{"formula": "zinc-blende SiGe", "case": "substitutional copper impurity at the silicon site, an ordered alloy, charge 0, spin 1/2, about Cs symmetry, nucleus: Ge with 1 Cu at 2.33 Å and 3 Si at 2.38 to 2.41 Å, 3.85 Å from the atom with the most spin", "xc": "PBEsol on HSE06 geometries", "remark": "not the lowest state that a search found; not HSE06's ground state; probably depends on the cell's size; a mean over unlike nuclei or directions; sensitive to the k-mesh; rough, as it's sensitive to the k-mesh; the isotropic part lacks core polarization", "a_iso(⁷³Ge) [MHz]": -14.7, "⁷³Ge dipolar hyperfine constant T (A∥ = a_iso + 2T) [MHz]": -2.80}
{"formula": "diamond-cubic Ge", "sg": "Fd-3m", "case": "vacancy of Ge, at the measured lattice, charge -3, spin 1/2, about C1 symmetry, nucleus: Ge with 4 Ge at 2.45 to 2.48 Å, 7.53 Å from the atom with the most spin", "xc": "PBEsol on HSE06 geometries", "remark": "probably depends on the cell's size; sensitive to the k-mesh; the isotropic part lacks core polarization", "a_iso(⁷³Ge) [MHz]": -5.89, "⁷³Ge dipolar hyperfine constant T (A∥ = a_iso + 2T) [MHz]": -1.52}
{"formula": "hexagonal germania", "case": "substitutional boron impurity at the germanium site, charge 0, spin 1/2, about C1 symmetry, nucleus: Ge with 4 O at 1.73 to 1.78 Å, 1.78 Å from the atom with the most spin", "xc": "DFT-HSE06", "remark": "the isotropic part lacks core polarization", "a_iso(⁷³Ge) [MHz]": 23.9, "⁷³Ge dipolar hyperfine constant T (A∥ = a_iso + 2T) [MHz]": 0.47}
{"formula": "diamond cubic silicon", "case": "germanium–vacancy pair, charge -1, spin 3/2, about C3v symmetry, nucleus: Ge with 3 Si at 2.44 Å, part of the defect, 3.43 Å from the atom with the most spin", "xc": "PBEsol on HSE06 geometries", "remark": "the ground state is unsure; the isotropic part lacks core polarization", "a_iso(⁷³Ge) [MHz]": -78.4, "⁷³Ge dipolar hyperfine constant T (A∥ = a_iso + 2T) [MHz]": -2.80}